Relaxed structures from a DFT study of a free-standing (100) film of 6 cation layers cut from polar orthorhombic (Pca21) HfO2; polar axis c, 1×2 cell, bare, doped with 2 In for Hf and 1 O vacancy per 51 Å² cell

They can include metastable forms, forms that only their symmetry keeps from distorting, and reference structures, such as a clean host or a free molecule. Many lattices were held, and may come from another functional. Learned potentials proposed many of the starting structures, and made any amorphous part.

A film (22 Hf, 2 In and 47 O atoms), relaxed in r2SCAN+rVV10:
71
Lattice="5.0147 0 0 0 10.0762 0 0 0 29.3" pbc="T T F"
O 2.481 2.409 7.011
O 2.486 7.453 7.01
O 0.031 0.064 7.204
O 0.034 5.105 7.197
Hf 1.297 3.691 7.943
Hf 1.299 8.73 7.946
Hf 3.72 1.24 8.124
Hf 3.725 6.279 8.12
O 4.796 2.793 8.816
O 4.802 7.829 8.823
O 2.413 4.955 9.048
O 2.407 9.994 9.059
O 2.386 2.451 9.599
O 2.393 7.49 9.596
O 4.764 0.354 9.923
O 4.771 5.388 9.913
Hf 3.705 3.716 10.524
Hf 3.706 8.753 10.53
Hf 1.316 1.215 10.84
Hf 1.319 6.253 10.833
O 0.31 2.938 11.432
O 0.313 7.976 11.439
O 2.674 4.978 11.807
O 2.673 10.016 11.822
O 2.684 2.466 12.169
O 2.691 7.506 12.164
O 0.319 0.442 12.594
O 0.324 5.479 12.579
Hf 1.337 3.717 13.156
Hf 1.346 8.759 13.161
Hf 3.679 1.202 13.481
Hf 3.698 6.248 13.472
O 4.695 2.965 14.041
O 4.709 8.013 14.058
O 2.352 4.981 14.469
O 2.333 10.019 14.503
O 2.325 2.458 14.783
O 2.356 7.506 14.772
O 4.689 0.462 15.219
O 4.719 5.48 15.193
Hf 3.699 3.716 15.773
Hf 3.71 8.77 15.794
Hf 1.309 1.207 16.13
Hf 1.348 6.237 16.084
O 0.329 2.962 16.68
O 0.342 7.988 16.675
O 2.708 4.992 17.069
O 2.661 10.035 17.131
O 2.694 2.465 17.435
O 2.74 7.522 17.415
O 0.206 0.375 17.842
O 0.326 5.421 17.779
Hf 1.362 3.741 18.402
Hf 1.39 8.81 18.405
Hf 3.759 6.251 18.684
Hf 3.599 1.174 18.814
O 4.869 2.773 19.382
O 0.017 7.753 19.373
O 2.396 5.068 19.608
O 2.072 0.092 19.737
O 2.453 2.617 20.096
O 2.589 7.55 20.152
O 4.815 5.36 20.423
O 4.36 0.388 20.661
In 0.95 1.564 21.004
In 4.111 8.542 21.14
Hf 3.676 3.893 21.162
Hf 1.397 6.267 21.212
O 4.933 2.846 22.21
O 2.51 5.059 22.266
O 0.449 7.622 22.29

A film (22 Hf, 2 In and 47 O atoms), relaxed in r2SCAN+rVV10:
71
Lattice="5.0147 0 0 0 10.0762 0 0 0 29.4" pbc="T T F"
O 2.499 2.431 6.992
O 2.496 7.465 6.998
O 0.048 0.083 7.179
O 0.047 5.121 7.187
Hf 1.314 3.709 7.928
Hf 1.31 8.748 7.927
Hf 3.738 1.258 8.102
Hf 3.737 6.296 8.108
O 4.815 2.808 8.803
O 4.811 7.85 8.803
O 2.425 4.972 9.039
O 2.425 10.011 9.031
O 2.405 2.468 9.577
O 2.402 7.506 9.587
O 4.783 0.368 9.896
O 4.782 5.41 9.906
Hf 3.718 3.734 10.51
Hf 3.718 8.773 10.51
Hf 1.329 1.236 10.815
Hf 1.331 6.271 10.827
O 0.327 2.96 11.419
O 0.32 7.992 11.421
O 2.688 4.996 11.802
O 2.682 10.034 11.791
O 2.703 2.486 12.143
O 2.696 7.521 12.163
O 0.33 0.458 12.561
O 0.334 5.501 12.581
Hf 1.36 3.74 13.142
Hf 1.346 8.777 13.142
Hf 3.701 1.225 13.452
Hf 3.707 6.268 13.473
O 4.723 2.985 14.032
O 4.706 8.034 14.037
O 2.361 5.002 14.478
O 2.351 10.042 14.456
O 2.36 2.486 14.747
O 2.343 7.522 14.783
O 4.711 0.472 15.183
O 4.724 5.512 15.213
Hf 3.723 3.743 15.768
Hf 3.697 8.789 15.768
Hf 1.332 1.245 16.074
Hf 1.356 6.246 16.114
O 0.368 3.01 16.658
O 0.311 7.987 16.673
O 2.729 5.023 17.096
O 2.67 10.054 17.058
O 2.743 2.503 17.39
O 2.706 7.533 17.445
O 0.277 0.395 17.761
O 0.35 5.497 17.881
Hf 1.447 3.792 18.43
Hf 1.315 8.782 18.36
Hf 3.694 1.203 18.682
Hf 3.715 6.268 18.791
O 5.008 2.727 19.337
O 4.804 7.976 19.446
O 2.275 0.017 19.596
O 2.507 4.948 19.708
O 2.513 2.471 20.083
O 2.399 7.586 20.177
O 4.629 0.41 20.465
O 4.784 5.485 20.524
In 3.939 3.713 20.968
Hf 1.175 1.402 21.17
Hf 3.422 9.084 21.195
In 0.784 7.011 21.25
O 0.221 2.753 22.203
O 2.181 0.098 22.253
O 4.564 8.05 22.408

A film (22 Hf, 2 In and 47 O atoms), relaxed in r2SCAN+rVV10:
71
Lattice="5.0147 0 0 0 10.0762 0 0 0 29.4" pbc="T T F"
O 2.484 2.432 6.996
O 2.483 7.467 6.986
O 0.034 0.086 7.178
O 0.032 5.121 7.177
Hf 1.296 3.712 7.926
Hf 1.3 8.749 7.92
Hf 3.726 1.259 8.103
Hf 3.722 6.297 8.098
O 4.8 2.812 8.804
O 4.8 7.848 8.794
O 2.41 4.975 9.032
O 2.414 10.011 9.026
O 2.389 2.471 9.587
O 2.39 7.508 9.572
O 4.772 0.37 9.897
O 4.768 5.407 9.895
Hf 3.704 3.738 10.509
Hf 3.705 8.774 10.503
Hf 1.316 1.235 10.821
Hf 1.317 6.275 10.811
O 0.301 2.953 11.426
O 0.314 7.998 11.41
O 2.667 4.997 11.792
O 2.67 10.035 11.785
O 2.69 7.524 12.139
O 2.679 2.485 12.165
O 0.316 0.461 12.572
O 0.314 5.497 12.56
Hf 1.329 3.741 13.143
Hf 1.347 8.779 13.133
Hf 3.702 1.238 13.469
Hf 3.686 6.264 13.452
O 4.708 8.022 14.021
O 4.698 2.997 14.052
O 2.356 10.047 14.449
O 2.332 5.009 14.458
O 2.337 7.526 14.745
O 2.328 2.495 14.786
O 4.719 0.473 15.211
O 4.693 5.51 15.19
Hf 3.703 8.785 15.748
Hf 3.669 3.762 15.786
Hf 1.348 1.225 16.108
Hf 1.325 6.266 16.078
O 0.261 2.945 16.718
O 0.352 8.054 16.657
O 2.703 10.053 17.043
O 2.64 5.006 17.069
O 2.654 2.493 17.449
O 2.729 7.532 17.386
O 0.258 5.485 17.78
O 0.363 0.477 17.899
Hf 1.265 3.755 18.416
Hf 1.411 8.803 18.369
Hf 3.707 6.304 18.734
Hf 3.772 1.322 18.762
O 4.68 3.04 19.426
O 4.897 7.954 19.366
O 2.224 5.133 19.579
O 2.544 9.992 19.594
O 2.259 2.477 20.159
O 2.493 7.562 20.167
O 4.643 5.521 20.487
O 4.716 0.556 20.628
In 3.385 3.996 21.018
Hf 3.856 8.841 21.134
Hf 1.221 6.387 21.249
In 1.57 0.887 21.276
O 0.157 7.803 22.146
O 2.167 5.039 22.31
O 2.655 9.752 22.414

A film (22 Hf, 2 In and 47 O atoms), relaxed in r2SCAN+rVV10:
71
Lattice="5.0147 0 0 0 10.0762 0 0 0 29.5" pbc="T T F"
O 2.621 1.645 6.986
O 2.623 6.685 6.981
O 0.147 4.359 7.212
O 0.147 9.399 7.215
Hf 1.369 2.883 7.892
Hf 1.371 7.921 7.89
Hf 3.843 0.508 8.131
Hf 3.842 5.545 8.127
O 2.609 4.105 8.745
O 2.608 9.144 8.749
O 4.936 2.049 9.054
O 4.937 7.087 9.051
O 2.411 1.693 9.602
O 2.412 6.731 9.594
O 4.745 4.711 9.961
O 4.746 9.75 9.968
Hf 3.533 3.156 10.503
Hf 3.532 8.193 10.501
Hf 1.017 0.895 10.885
Hf 1.017 5.932 10.877
O 2.247 4.397 11.392
O 2.253 9.441 11.399
O 4.974 2.45 11.827
O 4.975 7.489 11.823
O 2.492 2.015 12.226
O 2.488 7.054 12.209
O 0.185 0.069 12.682
O 0.184 5.102 12.668
Hf 1.409 3.538 13.165
Hf 1.416 8.579 13.163
Hf 3.917 1.32 13.578
Hf 3.914 6.352 13.558
O 2.69 4.793 14.048
O 2.687 9.842 14.07
O 4.983 2.86 14.526
O 4.98 7.899 14.515
O 2.448 2.413 14.881
O 2.449 7.453 14.854
O 4.733 5.518 15.337
O 4.753 0.479 15.369
Hf 3.513 3.957 15.833
Hf 3.526 8.986 15.827
Hf 1.013 6.764 16.219
Hf 1.024 1.726 16.256
O 2.211 5.193 16.715
O 2.285 0.194 16.769
O 4.961 3.267 17.177
O 4.995 8.324 17.163
O 2.505 7.86 17.518
O 2.479 2.833 17.564
O 0.147 5.931 17.975
O 0.214 0.923 18.076
Hf 1.323 4.348 18.486
Hf 1.443 9.386 18.514
Hf 3.897 2.132 18.938
Hf 3.954 7.244 18.895
O 2.608 5.68 19.368
O 2.553 0.661 19.547
O 4.926 8.837 19.691
O 4.866 3.716 19.774
O 2.378 3.257 20.241
O 2.48 8.242 20.27
O 4.777 6.32 20.63
O 4.587 1.357 20.864
Hf 3.458 4.891 20.952
In 1.512 1.674 21.224
Hf 3.75 9.599 21.314
In 1.206 7.326 21.75
O 2.296 5.688 22.286
O 2.377 0.376 22.447
O 4.869 8.59 22.519

A film (22 Hf, 2 In and 47 O atoms), relaxed in r2SCAN+rVV10:
71
Lattice="5.0147 0 0 0 10.0762 0 0 0 29.2" pbc="T T F"
O 2.528 2.417 7.006
O 2.535 7.471 7.002
O 0.081 0.081 7.209
O 0.083 5.121 7.188
Hf 1.344 3.704 7.933
Hf 1.349 8.742 7.945
Hf 3.767 1.255 8.125
Hf 3.772 6.293 8.112
O 4.838 2.814 8.805
O 4.846 7.846 8.818
O 2.457 4.969 9.037
O 2.453 10.008 9.066
O 2.43 2.465 9.592
O 2.434 7.505 9.584
O 4.808 0.379 9.936
O 4.81 5.408 9.907
Hf 3.752 3.728 10.516
Hf 3.745 8.77 10.525
Hf 1.373 1.228 10.844
Hf 1.359 6.272 10.824
O 0.37 2.96 11.417
O 0.36 8.005 11.431
O 2.712 4.992 11.794
O 2.725 10.027 11.837
O 2.729 7.521 12.142
O 2.751 2.474 12.158
O 0.381 0.482 12.618
O 0.361 5.501 12.57
Hf 1.387 3.731 13.136
Hf 1.384 8.775 13.156
Hf 3.742 1.228 13.503
Hf 3.732 6.27 13.453
O 4.738 3.001 14.033
O 4.719 8.056 14.026
O 2.375 5.009 14.454
O 2.382 10.041 14.53
O 2.363 2.493 14.743
O 2.347 7.521 14.733
O 4.726 5.535 15.193
O 4.745 0.499 15.294
Hf 3.719 3.766 15.746
Hf 3.706 8.764 15.778
Hf 1.428 1.225 16.131
Hf 1.365 6.272 16.085
O 0.339 2.988 16.682
O 0.319 8.001 16.656
O 2.696 5.026 17.064
O 2.86 10.036 17.2
O 2.739 2.577 17.309
O 2.733 7.507 17.358
O 0.305 5.477 17.821
O 0.694 0.682 18.023
Hf 1.371 3.758 18.367
In 1.313 8.792 18.372
In 3.835 1.367 18.561
Hf 3.713 6.3 18.68
O 4.905 2.961 19.539
O 4.819 7.885 19.497
O 2.331 5.104 19.61
O 2.384 2.539 20.065
O 2.404 7.667 20.141
O 4.532 0.36 20.329
O 4.675 5.426 20.486
Hf 0.914 1.564 21.064
Hf 3.545 3.925 21.131
Hf 3.744 8.821 21.125
Hf 1.167 6.424 21.217
O 2.144 0.044 21.57
O 4.793 2.738 22.174
O 2.283 5.106 22.185
O 4.983 7.722 22.198

A film (22 Hf, 2 In and 47 O atoms), relaxed in r2SCAN+rVV10:
71
Lattice="5.0147 0 0 0 10.0762 0 0 0 29.4" pbc="T T F"
O 2.405 2.472 7.032
O 2.405 7.507 7.021
O 4.968 0.125 7.215
O 4.967 5.159 7.206
Hf 1.215 3.752 7.96
Hf 1.22 8.788 7.955
Hf 3.646 1.299 8.139
Hf 3.646 6.337 8.13
O 4.722 2.849 8.843
O 4.723 7.886 8.834
O 2.335 5.013 9.058
O 2.337 10.049 9.057
O 2.309 2.509 9.624
O 2.31 7.548 9.608
O 4.693 0.41 9.936
O 4.695 5.442 9.92
Hf 3.624 3.781 10.542
Hf 3.619 8.817 10.539
Hf 1.232 6.319 10.845
Hf 1.227 1.285 10.861
O 0.219 2.996 11.469
O 0.225 8.038 11.453
O 2.579 0.006 11.815
O 2.583 5.044 11.813
O 2.605 2.535 12.202
O 2.607 7.572 12.181
O 0.224 0.503 12.621
O 0.226 5.535 12.584
Hf 1.259 3.796 13.18
Hf 1.263 8.827 13.167
Hf 3.608 1.285 13.51
Hf 3.616 6.314 13.488
O 4.641 3.021 14.11
O 4.636 8.073 14.083
O 2.257 0.027 14.474
O 2.27 5.063 14.471
O 2.24 2.55 14.804
O 2.256 7.588 14.793
O 4.641 5.561 15.205
O 4.59 0.533 15.306
Hf 3.608 3.8 15.806
Hf 3.595 8.829 15.797
Hf 1.247 1.297 16.14
Hf 1.224 6.372 16.127
O 0.155 2.973 16.818
O 0.207 8.142 16.769
O 2.63 5.13 17.042
O 2.52 10.027 17.058
O 2.621 2.556 17.394
O 2.555 7.581 17.546
O 0.232 5.569 17.777
O 0.425 0.629 18.057
In 1.295 3.875 18.395
In 3.566 1.152 18.569
Hf 1.203 8.875 18.587
Hf 3.601 6.24 18.656
O 4.871 7.614 19.419
O 2.68 4.746 19.724
O 2.702 9.737 19.736
O 2.75 2.186 20.304
O 0.163 4.626 20.276
O 2.512 7.221 20.353
O 0.284 9.768 20.535
Hf 3.929 8.463 21.198
Hf 3.82 3.567 21.275
Hf 1.424 5.848 21.293
Hf 1.637 0.815 21.35
O 0.235 2.253 21.857
O 0.052 7.05 22.089
O 2.63 4.702 22.379
O 2.795 9.681 22.37

A film (22 Hf, 2 In and 47 O atoms), relaxed in r2SCAN+rVV10:
71
Lattice="5.0147 0 0 0 10.0762 0 0 0 29.4" pbc="T T F"
O 2.463 2.433 7.011
O 2.468 7.481 7.021
O 0.013 0.088 7.204
O 0.017 5.133 7.203
Hf 1.28 3.717 7.944
Hf 1.279 8.757 7.954
Hf 3.704 1.266 8.124
Hf 3.708 6.305 8.128
O 4.779 2.819 8.817
O 4.785 7.854 8.835
O 2.396 4.98 9.048
O 2.392 10.02 9.061
O 2.37 2.477 9.597
O 2.372 7.516 9.611
O 4.752 0.376 9.921
O 4.752 5.415 9.922
Hf 3.684 3.742 10.527
Hf 3.688 8.782 10.536
Hf 1.302 1.24 10.838
Hf 1.292 6.285 10.845
O 0.294 2.963 11.43
O 0.286 8.002 11.458
O 2.644 5.005 11.805
O 2.654 10.042 11.82
O 2.672 2.491 12.166
O 2.669 7.535 12.183
O 0.301 0.467 12.587
O 0.289 5.504 12.595
Hf 1.321 3.747 13.149
Hf 1.323 8.789 13.172
Hf 3.68 1.235 13.482
Hf 3.67 6.277 13.489
O 4.682 3.001 14.044
O 4.696 8.025 14.091
O 2.316 5.021 14.463
O 2.332 10.056 14.488
O 2.314 2.504 14.772
O 2.296 7.544 14.783
O 4.706 0.474 15.21
O 4.659 5.537 15.253
Hf 3.653 3.764 15.772
Hf 3.667 8.784 15.789
Hf 1.311 1.265 16.106
Hf 1.31 6.28 16.134
O 0.289 3.038 16.673
O 0.261 8.017 16.787
O 2.734 0.048 17.078
O 2.591 4.955 17.056
O 2.728 7.529 17.385
O 2.646 2.506 17.48
O 0.312 0.591 17.84
O 0.375 5.556 17.919
In 1.388 8.891 18.321
Hf 1.254 3.754 18.435
Hf 3.658 1.217 18.736
In 3.614 6.158 18.693
O 4.747 2.845 19.398
O 2.356 4.881 19.753
O 2.395 9.956 19.759
O 2.393 2.378 20.259
O 2.613 7.422 20.258
O 4.788 0.101 20.367
O 4.825 5.248 20.546
Hf 3.7 3.724 21.177
Hf 1.214 1.142 21.295
Hf 1.386 6.121 21.286
Hf 3.572 8.894 21.285
O 0.118 7.704 21.783
O 4.963 2.458 22.094
O 2.478 4.873 22.339
O 2.407 10.061 22.389

A film (22 Hf, 2 In and 47 O atoms), relaxed in r2SCAN+rVV10:
71
Lattice="5.0147 0 0 0 10.0762 0 0 0 29.4" pbc="T T F"
O 4.895 1.036 6.989
O 4.868 6.037 7.001
O 2.353 3.352 7.245
O 2.327 8.36 7.216
Hf 1.116 4.819 7.916
Hf 1.123 9.858 7.889
Hf 3.674 2.159 8.147
Hf 3.653 7.191 8.14
O 4.879 8.646 8.729
O 4.913 3.59 8.793
O 2.588 0.609 9.03
O 2.561 5.649 9.089
O 0.099 0.971 9.602
O 0.071 6.011 9.613
O 2.777 2.976 10.009
O 2.756 8.028 9.966
Hf 3.978 4.548 10.535
Hf 3.96 9.595 10.491
Hf 1.456 1.785 10.91
Hf 1.481 6.796 10.886
O 0.244 8.343 11.365
O 0.231 3.308 11.457
O 2.512 0.223 11.797
O 2.529 5.236 11.858
O 4.991 0.654 12.214
O 0 5.698 12.236
O 2.306 7.625 12.667
O 2.282 2.592 12.754
Hf 1.066 9.182 13.122
Hf 1.086 4.196 13.217
Hf 3.617 1.385 13.59
Hf 3.589 6.386 13.598
O 4.796 7.952 14.048
O 4.863 2.902 14.129
O 2.496 9.919 14.464
O 2.563 4.819 14.581
O 0.012 0.211 14.805
O 0.074 5.311 14.889
O 2.738 7.265 15.337
O 2.948 2.108 15.556
Hf 3.958 8.793 15.847
Hf 4.06 3.786 15.943
Hf 1.405 0.908 16.072
Hf 1.495 5.987 16.3
O 0.528 2.567 16.743
O 0.275 7.609 16.718
O 2.581 9.738 17.15
O 2.611 4.493 17.23
O 0.095 9.998 17.499
O 0.022 5.015 17.566
O 2.38 6.978 17.972
Hf 1.079 8.447 18.542
In 1.059 3.378 18.62
In 3.665 0.653 18.877
Hf 3.593 5.691 18.937
O 4.262 2.573 19.155
O 4.839 7.218 19.477
O 2.226 4.467 19.85
O 2.449 9.308 19.78
O 2.152 1.849 20.239
O 4.991 9.612 20.262
O 4.714 4.696 20.561
O 2.594 6.75 20.686
Hf 3.552 3.146 21.16
Hf 3.785 8.203 21.278
Hf 1.298 0.499 21.392
Hf 1.245 5.574 21.515
O 4.849 1.821 21.932
O 0.108 7.094 22.246
O 2.352 4.191 22.411
O 2.62 9.455 22.36

A film (22 Hf, 2 In and 47 O atoms), relaxed in r2SCAN+rVV10:
71
Lattice="5.0147 0 0 0 10.0762 0 0 0 29.2" pbc="T T F"
O 4.898 5.361 6.981
O 2.339 7.744 6.995
O 4.941 0.375 7.072
O 2.483 2.81 7.33
Hf 1.152 9.111 7.892
Hf 1.153 4.188 7.963
Hf 3.624 6.57 7.988
Hf 3.741 1.528 8.224
O 4.812 7.965 8.708
O 0.083 2.863 8.926
O 2.409 0.155 8.999
O 2.586 5.111 9.082
O 0.088 5.4 9.586
O 2.494 7.623 9.606
O 4.909 0.27 9.68
O 2.921 2.41 10.19
Hf 3.798 8.854 10.543
Hf 4.076 3.999 10.641
Hf 1.327 1.206 10.713
Hf 1.485 6.292 10.792
O 0.341 7.928 11.338
O 0.544 2.886 11.478
O 2.678 0.045 11.754
O 2.664 4.902 11.831
O 0.124 5.423 12.236
O 2.691 7.507 12.171
O 0.286 0.318 12.363
Hf 1.3 8.747 13.129
In 1.163 3.785 13.289
In 3.713 1.122 13.471
Hf 3.654 6.17 13.471
O 4.319 3.087 13.819
O 4.724 7.897 13.999
O 2.278 4.995 14.515
O 2.289 9.919 14.487
O 2.165 2.382 14.68
O 2.345 7.432 14.767
O 4.699 5.381 15.117
O 4.715 0.317 15.171
Hf 3.587 3.635 15.711
Hf 3.657 8.692 15.75
Hf 1.315 1.09 16.062
Hf 1.302 6.179 16.082
O 0.244 2.876 16.558
O 0.274 7.92 16.65
O 2.643 4.907 17.057
O 2.669 9.93 17.081
O 2.61 2.368 17.375
O 2.615 7.409 17.44
O 0.278 0.342 17.798
O 0.248 5.367 17.769
Hf 1.246 3.645 18.344
Hf 1.26 8.684 18.405
Hf 3.648 1.099 18.689
Hf 3.644 6.131 18.706
O 4.702 2.791 19.268
O 4.727 7.797 19.317
O 2.311 4.86 19.614
O 2.35 9.901 19.639
O 2.358 2.322 20.152
O 2.371 7.363 20.193
O 4.759 0.167 20.393
O 4.727 5.215 20.403
Hf 3.661 3.652 21.084
Hf 3.68 8.693 21.109
Hf 1.256 1.063 21.275
Hf 1.239 6.1 21.277
O 4.993 2.48 21.997
O 5.004 7.519 22.033
O 2.422 4.812 22.204
O 2.445 9.87 22.219

A film (22 Hf, 2 In and 47 O atoms), relaxed in r2SCAN+rVV10:
71
Lattice="5.0147 0 0 0 10.0762 0 0 0 29.3" pbc="T T F"
O 4.881 5.446 7.011
O 2.306 7.803 7.018
O 4.95 0.443 7.18
O 2.457 2.875 7.377
Hf 1.14 4.269 7.994
Hf 3.604 6.644 8.016
Hf 1.159 9.151 7.979
Hf 3.722 1.601 8.293
O 4.726 8.084 8.745
O 0.033 2.98 8.948
O 2.392 0.227 9.097
O 2.57 5.196 9.122
O 0.062 5.525 9.614
O 2.392 7.726 9.605
O 4.873 0.388 9.805
O 2.87 2.527 10.211
Hf 4.029 4.113 10.638
Hf 3.721 8.929 10.573
Hf 1.314 1.311 10.802
Hf 1.444 6.399 10.855
O 0.279 8.029 11.349
O 0.5 3.017 11.49
O 2.768 0.239 11.854
O 2.637 4.977 11.878
O 2.705 7.583 12.174
O 0.1 5.509 12.296
O 0.328 0.567 12.52
In 1.256 8.819 13.177
In 1.139 3.87 13.31
Hf 3.631 6.27 13.519
Hf 3.725 1.088 13.609
O 4.408 2.962 13.921
O 4.665 7.943 14.12
O 2.321 4.973 14.557
O 2.333 9.931 14.599
O 2.239 2.36 14.706
O 2.38 7.392 14.909
O 4.74 5.356 15.132
O 4.702 0.379 15.219
Hf 3.617 3.662 15.761
Hf 3.662 8.665 15.845
Hf 1.356 1.112 16.131
Hf 1.304 6.171 16.142
O 0.288 2.899 16.608
O 0.294 7.917 16.74
O 2.664 4.92 17.114
O 2.695 9.955 17.164
O 2.641 2.381 17.424
O 2.637 7.429 17.538
O 0.297 0.355 17.842
O 0.257 5.365 17.837
Hf 1.271 3.655 18.404
Hf 1.276 8.699 18.479
Hf 3.67 1.106 18.753
Hf 3.665 6.144 18.782
O 4.723 2.802 19.324
O 4.758 7.799 19.403
O 2.329 4.872 19.678
O 2.375 9.912 19.713
O 2.378 2.333 20.205
O 2.402 7.372 20.283
O 4.79 0.172 20.446
O 4.747 5.226 20.478
Hf 3.682 3.661 21.146
Hf 3.71 8.704 21.185
Hf 1.283 1.073 21.336
Hf 1.26 6.11 21.353
O 5.014 2.485 22.054
O 0.016 7.531 22.115
O 2.441 4.813 22.271
O 2.476 9.891 22.289

A film (22 Hf, 2 In and 47 O atoms), relaxed in r2SCAN+rVV10:
71
Lattice="5.0147 0 0 0 10.0762 0 0 0 29.2" pbc="T T F"
O 4.932 5.282 7.018
O 2.359 7.689 6.98
O 5.003 0.322 7.119
O 2.572 2.8 7.399
Hf 1.2 9.034 7.947
Hf 1.186 4.126 8.029
Hf 3.64 6.517 7.974
Hf 3.809 1.473 8.268
O 4.801 7.908 8.726
O 2.447 0.138 9.009
O 0.206 2.749 9.051
O 2.603 5.106 9.109
O 0.103 5.325 9.608
O 2.433 7.63 9.562
O 4.949 0.203 9.711
O 2.978 2.375 10.238
Hf 3.774 8.817 10.538
Hf 1.308 1.26 10.718
Hf 4.081 3.98 10.717
Hf 1.488 6.278 10.793
O 0.312 7.893 11.373
O 0.589 2.921 11.623
O 2.675 0.051 11.74
O 2.556 4.785 11.827
O 2.679 7.525 12.104
O 0.093 5.388 12.215
O 0.3 0.352 12.351
Hf 1.336 8.8 13.104
In 3.716 1.122 13.422
Hf 1.091 3.998 13.404
In 3.744 6.361 13.48
O 4.38 3.034 13.847
O 4.725 8.14 14.044
O 2.427 5.085 14.523
O 2.243 10.055 14.477
O 2.078 2.548 14.647
O 2.301 7.581 14.8
O 4.976 5.213 14.967
O 4.641 0.477 15.227
Hf 3.59 3.674 15.694
Hf 3.657 8.807 15.772
Hf 1.292 1.185 16.051
Hf 1.365 6.254 16.087
O 0.235 2.942 16.601
O 0.228 7.931 16.669
O 2.703 4.984 17.048
O 2.62 10.012 17.091
O 2.609 2.444 17.358
O 2.608 7.485 17.463
O 0.271 5.436 17.747
O 0.242 0.385 17.784
Hf 1.245 3.716 18.349
Hf 1.248 8.755 18.405
Hf 3.635 1.169 18.686
Hf 3.667 6.205 18.703
O 4.707 2.85 19.273
O 4.731 7.864 19.34
O 2.327 4.939 19.604
O 2.336 9.975 19.641
O 2.353 2.401 20.144
O 2.375 7.438 20.205
O 4.747 0.241 20.393
O 4.745 5.277 20.389
Hf 3.662 3.727 21.079
Hf 3.676 8.766 21.119
Hf 1.248 1.139 21.269
Hf 1.24 6.178 21.279
O 4.991 2.557 21.997
O 4.997 7.586 22.043
O 2.427 4.889 22.199
O 2.436 9.951 22.22

A film (22 Hf, 2 In and 47 O atoms), relaxed in r2SCAN+rVV10:
71
Lattice="5.0147 0 0 0 10.0762 0 0 0 29.4" pbc="T T F"
O 4.939 0.914 6.985
O 4.841 5.721 7.083
O 2.295 8.125 7.16
O 2.387 3.193 7.328
Hf 1.107 9.641 7.857
Hf 1.089 4.562 8.059
Hf 3.616 6.987 8.12
Hf 3.705 1.96 8.18
O 4.853 8.425 8.717
O 2.63 0.401 8.839
O 4.986 3.291 9.116
O 2.539 5.475 9.116
O 0.078 0.737 9.58
O 0.034 5.804 9.664
O 2.667 7.882 9.886
O 2.626 2.849 10.097
Hf 3.839 9.447 10.458
Hf 3.857 4.431 10.618
Hf 1.369 6.749 10.894
Hf 1.151 1.807 10.957
O 0.139 8.234 11.41
O 2.277 0.179 11.557
O 4.731 3.087 11.9
O 2.479 5.246 11.874
O 4.804 0.466 12.127
O 4.965 5.671 12.24
O 2.337 7.683 12.623
O 1.842 2.347 12.894
Hf 1.103 9.268 13.092
In 1.138 4.227 13.246
In 3.626 1.496 13.407
Hf 3.611 6.477 13.555
O 4.907 7.969 14.093
O 2.565 9.945 14.472
O 2.589 4.964 14.618
O 0.136 0.391 14.792
O 0.059 5.229 14.927
O 3.077 2.313 15.287
O 2.796 7.36 15.351
Hf 4.025 8.973 15.743
Hf 3.918 3.957 16.015
Hf 1.597 1.098 16.079
Hf 1.471 6.177 16.229
O 0.481 2.782 16.49
O 0.232 7.696 16.743
O 2.616 9.677 17.137
O 2.55 4.709 17.262
O 0.098 0.088 17.49
O 0.019 5.028 17.648
O 2.442 2.032 17.866
O 2.317 7.039 18.014
Hf 1.16 3.479 18.47
Hf 1.098 8.583 18.476
Hf 3.639 0.733 18.82
Hf 3.609 5.819 18.945
O 4.816 2.336 19.342
O 4.833 7.37 19.44
O 2.446 4.35 19.812
O 2.499 9.375 19.756
O 0.005 9.751 20.277
O 4.965 4.717 20.418
O 2.656 1.735 20.532
O 2.7 6.752 20.689
Hf 3.887 3.158 21.236
Hf 3.934 8.214 21.252
Hf 1.455 0.508 21.437
Hf 1.432 5.534 21.526
O 0.205 1.958 22.114
O 0.241 7.052 22.189
O 2.668 4.259 22.415
O 2.721 9.385 22.372
